mBEEF predicts that cubic ZrAgPdSn intermetallic [F-43m] has a near-Fermi-level density of states (DOS, window half-width ≈ 0.4 eV) of 0.349 states/eV per atom. DFT (r2SCAN) predicts that IrBiS [Pca21] has a lattice parameter a of 6.198 Å, a length of lattice vector b of 6.178 Å and a lattice parameter c of 6.203 Å. DFT (r2SCAN) gives the (100) surface of tetragonal LaRuFeP2 (lanthanum ruthenium iron phosphide) [I-4m2] (thickness t = 9.8 Å) a surface energy of 1.8 J/m². DFT-PBEsol predicts that monoclinic MnCo3Ni6 intermetallic [P2_1/m] has a mean atomic volume of 11 Å³ per atom. HISS predicts that a nanosheet of titanium(II) chloride has a calculated largest gap near EF of 1.499 eV and a calculated gap between the highest occupied and lowest unoccupied levels of 1.499 eV. DFT-PBEsol predicts that the (110) surface of tetragonal Mn3Co5Ni2 intermetallic [P4/mmm] (thickness t = 6.9 Å) (remark: not the ground state) has a surface energy of 2.9 J/m². HSE03 gives a neutral Mg-site vacancy in monoclinic Ca4MgSn3 intermetallic [C2/c] (periodic cell with 32 atoms) a near-Fermi-level density of states (DOS, window half-width ≈ 0.4 eV) of 0.632 states/eV per atom. DFT-PBEsol gives a Sn dopant on an Al site in hexagonal UPtAl intermetallic [P-62m] (on 1 of 9 sublattice sites) a lattice parameter a of 6.902 Å, a lattice parameter c of 4.142 Å, a mean distance between the dopant and its 12 nearest neighbours of 3.039 Å and a ΔV/V (per-atom volumes) of 1.513 %.